Simulation summary

CdHgSSe (Cm), Bi substituting for S (site 1 of 4), 1 in 8 | vdW-DF-cx (remark: doubtful) | total magnetization of the cell: 0.222 μ_B | maximum spin magnetic moment on a single atom: 0.093 μ_B
Al2Ga2InSb5(010) surface (Cm, monoclinic), 4.4 Å thick film | r²SCAN | E_surf: 0.5 J m⁻²
TlRuF6(11-20) surface (R-3m, rhombohedral), 3.8 Å thick film | GGA-PBEsol | ionisation energy: 7.5 eV
Pd8SbSe2(100) surface (C2/m, monoclinic), 20.9 Å thick film | HISS | computed bandgap: 0.0 eV
AgRh4La2As3 (P-4m2, tetragonal), neutral silver antisite on the lanthanum site, 30-atom host supercell | GGA-PBEsol (remark: doubtful: it relaxed to a cell whose proportions differ from the given one's by over 8%) | N(E) within ~0.4 eV of E_F: 0.536 states/eV per atom
ZnRu4Ti5 (P4/mmm, tetragonal), neutral ruthenium vacancy (site 2 of 2), 40-site supercell, all Δμ = 0 relative to the elemental phases | r²SCAN | defect formation enthalpy ΔH_f: 3.2 eV
CaAg2Zn2 (I4/mmm), (100) surface, 8.3 Å film | r²SCAN | average distance from each atom to its closest neighbor: 2.667 Å | vertical distance between the film's topmost and bottommost nuclei: 6.567 Å | closest atom–atom distance: 2.399 Å
ZrPbO3 (R-3c, rhombohedral) | GGA-PBEsol | optical transition energy (median): 5.913 eV
V6Mo2Mn (C2/m), (010) surface, 4.3 Å film | HSE | computed bandgap: 0.0 eV
Ga3CaBa3 (P63/mmc, hexagonal) | r²SCAN | N(E) within ~0.4 eV of E_F: 0.552 states/eV per atom
Ti4AuC2As (P-6m2), (11-20) surface, 7.7 Å film | r²SCAN | E_surf: 2.0 J m⁻²
WNbO4(110) surface (I41md, tetragonal), 4.9 Å thick film | HSE | N(E) within ~0.2 eV of E_F: 0.085 states/eV per atom
CdZn5S2Se4 (P3m1), P substituting for Se (site 1 of 4), 1 in 12 | r²SCAN | energy of substitution: 2.1 eV
VTiPb3SrO8 (Amm2, orthorhombic) | PET-OMat-S (machine-learned potential) | maximum phonon frequency at Γ (simulation cell): 741.3 cm-1
Zr5SeO7 (R3m) | GGA-PBEsol | heat of formation: -2.8 eV/atom
Sr2Ca3Zn2 (P-1), neutral Ca vacancy (4-fold site), 35-atom cell, from the pure elements | r²SCAN | defect formation enthalpy ΔH_f: 1.3 eV
Ni4Rh5(001) surface (I4/mmm, tetragonal), 3.6 Å thick film | GGA-PBEsol | net magnetic moment μ: 0.6 μB/atom
beta-GaAgO2(010) surface, 10.6 Å thick film | r²SCAN | computed bandgap: 0.9 eV [experiment: bulk GaAgO2 (β, cristobalite structure, Pna21): band gap = 2.18 eV]
Zr2ScMgC (P4/mmm, tetragonal), indium substitutional on magnesium, 1 out of 8 | GGA-PBEsol | energy of substitution: -1.6 eV
Sn2CdMg3O8 (C2/m, monoclinic), neutral tin vacancy, 28-site supercell, all Δμ = 0 relative to the elemental phases | DFT-LDA (remark: doubtful: it includes the strain energy of another functional's geometry) | defect formation enthalpy ΔH_f: 10.7 eV
CuBS2 (I-42d, tetragonal), rhenium substitutional on copper, with 10% rhenium | mBEEF (remark: doubtful: differences from other cells or methods may come from unequal k-meshes, smearings or other settings) | maximum spin magnetic moment on a single atom: 1.184 μ_B
Cu2HfSi2 (I4/mmm, tetragonal), lead substitutional on silicon, 1 out of 10 | HSE | N(E) within ~0.4 eV of E_F: 0.244 states/eV per atom
Fe6AlSn (P4/mmm), neutral B interstitial, 32-atom cell, from the pure elements | PET-OMat-S (machine-learned potential) | defect formation enthalpy ΔH_f: 0.2 eV
Cs2CdGeTe4 (I-42m) | PET-MAD-S 1.6 (machine-learned potential) | bulk elastic modulus: 17 GPa